{"compound": "Zr2Cr2WRe", "space_group": "C2/m, monoclinic", "system": "at the lattice parameters of Zr2V2WRe", "method": "r2SCAN", "DOS within ~0.2 eV of EF [states/eV per atom]": 0.531}